formula, symmetry, system, theory, remark, result
gaseous Fe(C5H5)2, -, "from the crystal with space group P21/c, 2 formula units per primitive cell", rev-vdW-DF2, -, dipole moment 0.00 D; smallest harmonic vibrational wavenumber ν̃_min 47 cm⁻¹; Fe-C bond length (avg.) 2.033 Å
uncovered (0001) face of cobalt, -, "surface Co atom (bonded to H and 9 Co, and to 2 B of the adsorbate; level with the adsorbate-free surface's top heavy atom) beside reacted B2H6 (split into B2H5 (on Co) and H (on Co)), coverage 1.19 per nm²", r²SCAN ΔSCF on r²SCAN+rVV10 geometries, "its lab check passed, but had no case like this; its calibration, in a metal, may not carry over; other products may be lower; about the mean of a spin-split line", Co 2p3/2 XPS peak position on a Fermi-referenced binding-energy scale calibrated with one measured line 778.54 eV
gas-phase bond fission of SiH(OH)₂ yielding Si(OH)₂ + H, -, -, ωB97M-V//ωB97X-D3(BJ), not checked against measurements, bond dissociation energy (BDE) at 0 K 1.55 eV
low-cristobalite SiO₂(101) (single-silanol coverage: 4.9 nm⁻²), -, "band of the O-H stretch of hydrogen-bonded OH bonded to Si (2 modes per cell) at the reacting site before the step Hf-O-H* + SiCl4 → Hf-O-SiCl3* + HCl (earlier: HfCl4 binds at O-H and loses Cl as HCl, then H2O replaces the grafted group's Cl with OH, releasing HCl (three times)), 1.6 nm² cell", DFT-PBEsol, not checked against measurements, out-of-plane IR intensity per cell 530 km/mol
GaNiLu, #62, "r2SCAN structure, axes b < a < c", LAK, -, mean Fermi velocity vF 4.48 ×10⁵ m/s
Zr-substituted HfO₂ with the tetragonal P42/nmc structure and an Zr cation fraction of 50%, -, "stress-free, one quasi-random Hf16Zr16O64 cell", DFT (LDA), the same calculation in r2SCAN+rVV10 missed its lab check; functionals disagree widely, "mean strain-clamped static permittivity, electronic plus ionic 46.2; lowest principal clamped static permittivity ε^S 19.1; intermediate principal static dielectric constant at constant strain 58.9; largest principal static relative permittivity ε^S 60.5"
gaseous RhCl2I, -, -, ωB97X-D3(BJ), -, dipole moment 0.24 D
gas-phase dissociative electron attachment e⁻ + GaH2Et → GaH2⁻ + C2H5, -, -, r²SCAN-D4//ωB97X-D3(BJ), not checked against measurements, thermochemical threshold at 0 K 1.64 eV
4H-SiC(0001) slab with the remaining surface sites capped by H atoms, -, "reaction SiH3* + H* → SiH2* + H2(g) (elimination from an adsorbed fragment; the group's H leaves with the other site's H, and its Si atom bonds to that site) at two neighbouring top atoms (Si-SiH3 and Si-H), 0.98 nm² cell", r²SCAN+rVV10, "its k-points omit Γ, so the gap may be too wide", "lowest unoccupied energy level of the product slab with respect to vacuum, without any gaseous by-product -3.05 eV"
fcc Ir(111) / 4 atomic planes of fcc Al(111) / fcc Ir(111) junction, -, "listed from the bottom up, strained by up to 2.5%, close-packed rows parallel, the two leads twinned", DFT-r2SCAN, an idealized interface; a layer is distorted or partly rebuilt, vertical distance between the facing atomic planes of Al and the Ir below it 2.01 Å; minimum Ir–Al separation between Al and the underlying Ir 2.56 Å
cubic aluminum arsenide, -, "copper substitutional on aluminum (CuAl), charge -2", HSE06 (partly with r²SCAN force constants) + T-matrix, not checked against measurements; the defect's scattering is probably a little low; a weak resonance can come from the cell's size, frequency of resonant phonon scattering 2.1 THz
gaseous InI2, -, name: indium diiodide, B2GP-PLYP-D3(BJ)//ωB97X-D3(BJ), not checked against measurements, vertical IE 8.00 eV; AIE 7.34 eV; EA (adiabatic) 3.26 eV
H₂O adsorbed on Br-terminated Si(100)-(2×1) with one Br per dimer atom, -, "coverage 0.85 per nm², intact", rev-vdW-DF2//r²SCAN+rVV10, not checked against measurements, adsorption energy E_ads (negative = exothermic) -0.23 eV
dissociation of adsorbed CH₂CO into adsorbed CH₂ and CO on the Si-terminated CoSi₂(111) surface, -, -, rev-vdW-DF2, this method missed its lab check, "forward barrier Ea,fwd, referenced to the adsorbed reactant 1.11 eV; transition-state energy relative to the gas-phase reactant -0.60 eV"
gas-phase reaction YCp2(NEtMe) → YCp2 + NEtMe, -, -, a collision-limit estimate on r²SCAN-D4//PBE0-D3(BJ), not checked against measurements, "log10(k∞,max/s⁻¹) at 200 °C -15.7; log10(k∞,max/s⁻¹) at 300 °C -9.4; log10(k∞,max/s⁻¹) at 400 °C -5.0"
Si-N bond-breaking reaction in wet etching of silicon nitride by aqueous HF plus H₃O⁺ (cluster model Si(NHSiH₃)F₂-NHSiH₃), -, "3 further explicit waters, etchant at 1 mol/L, its parts already together, associative path", PBE0-D3(BJ)/SMD//B3LYP-D4, this method missed its lab check; a structure keeps a stray imaginary mode, Gibbs free energy difference ΔG at 25 °C of transition state 1 (Si-F formation accompanied by H transfer) with respect to the sum of the isolated reactants 45.6 kJ mol⁻¹